{"compound": "Ba2In2MnO6", "space_group": "I4/mmm", "method": "DFT-PBEsol", "remark": "doubtful", "density of states within about 0.4 eV of the Fermi level [states/eV per atom]": 0.165, "spin polarisation near the Fermi level [%]": -28.04}
{"compound": "SnTe (tin telluride)", "system": "two-dimensional crystal, uniaxially strained in-plane by +1.5%, normal to a shortest lattice vector", "method": "DFT-PBE", "energy relative to the unstrained cell [meV/atom]": 1.026, "uniaxial stress, positive in tension [N/m]": 0.469}
{"compound": "TiNbSnSrO6", "space_group": "No. 216", "system": "under an applied pressure of 5 GPa", "method": "CHGNet 0.3.0 (machine-learned potential)", "volume [Å³/atom]": 12.7}
{"compound": "Co2NiPtGe2Si2", "space_group": "I4mm", "method": "r2SCAN+rVV10", "calculated band gap [eV]": 0.00}